Computed values

When Al2Cu4Y (I4/mmm, tetragonal) is calculated with r2SCAN+SOC (remark: doubtful: it includes the strain energy of another functional's geometry), the energy of formation is -0.37 eV per atom.
We ran rev-vdW-DF2 on InAg2Zr (Fm-3m, cubic) (remark: doubtful: it includes the strain energy of another functional's geometry) and found that its energy of formation is -0.14 eV per atom.
When Co2V3Ta (Fmm2, orthorhombic) is calculated with DFT (r2SCAN), the energy of formation is -0.04 eV per atom.
When Ru5Nb3Ti2 (C2/m, monoclinic) is calculated with optB88-vdW (remark: doubtful: it includes the strain energy of another functional's geometry), the energy of formation is -0.44 eV per atom.
When NiBe6O8 (Fm-3m, cubic) is calculated with SCAN, the energy of formation is -2.23 eV per atom.
When Ru12NbTa3 (Im-3m, cubic) is calculated with DFT (r2SCAN), the energy of formation is -0.19 eV per atom.
When Al4AgCuCo2 (C222, orthorhombic) is calculated with DFT-PBEsol, the energy of formation is -0.33 eV per atom.
We ran PET-OMAD-S (machine-learned potential) on Au2Pt7 (P-31m, trigonal) and found that its energy of formation is 0.05 eV per atom.
When yttrium monoaluminate (YAlO3) (Pmc21, orthorhombic) is calculated with vdW-DF (remark: doubtful: it includes the strain energy of another functional's geometry), the energy of formation is -3.44 eV per atom. Experimentally, YAlO3 (perovskite, Pnma) has a formation enthalpy of -1813.4 kJ/mol (298 K).
We ran AM05 on SnGe2SiTe8 (P-4, tetragonal) (remark: doubtful: it includes the strain energy of another functional's geometry) and found that its energy of formation is -0.01 eV per atom.
When HfTe4 (P4/mcc, tetragonal) is calculated with PET-OMat-S (machine-learned potential), the energy of formation is -0.53 eV per atom.
We ran DFT-PBEsol on AlPd6La2 (P-3m1, trigonal) and found that its energy of formation is -0.84 eV per atom.
When LaBi2Sb2 (Cmcm) is calculated with DFT (LDA) (remark: doubtful: it includes the strain energy of another functional's geometry), the energy of formation is -0.47 eV per atom.
When RuFeK2O6 (R-3m, rhombohedral) is calculated with DFT (r2SCAN), the energy of formation is -1.39 eV per atom.
We ran DFT (r2SCAN) on VNbCdO6 (Amm2, orthorhombic) and found that its energy of formation is -2.33 eV per atom.
We ran PET-OMAD-S (machine-learned potential) on VSb3Rh12 (Im-3m) and found that its energy of formation is -0.30 eV per atom.